Calculated properties

compound & space group & case & method & remark & result & measured \\
\hline
Pb2TiSnO6 & P4/mmm, no. 123 & at 6 GPa & PBE & - & cell length a 4.012 Å; unit cell dimension c 7.972 Å; ρ 8.761 g cm⁻³; average nearest-neighbor distance 2.133 Å; shortest Pb–neighbor distance in the first coordination shell 2.774 Å; longest Pb–X distance (X = first-shell neighbor) 2.883 Å & - \\
Ga3AsP2O12 & C2, no. 5 & - & r2SCAN & - & cell length a 8.629 Å; lattice parameter b 4.896 Å; unit cell dimension c 11.20 Å; ρ 3.777 g cm⁻³; average nearest-neighbor distance 1.623 Å; conventional unit cell angle β 90.11 degrees & - \\
gadolinium sesquioxide & P-4m2, no. 115 & - & PBEsol & - & cell length a 3.787 Å; unit cell dimension c 5.550 Å; ρ 7.561 g cm⁻³; average nearest-neighbor distance 2.286 Å & Gd2O3 (body-centred cubic, Ia-3): density = 7.407 g/cm³ (288 K) \\
InAgO & Cmme, no. 67 & - & PBEsol & doubtful & cell length a 6.670 Å; unit cell dimension c 3.732 Å; average distance from the Ag site to its 2 nearest neighbors 2.098 Å & - \\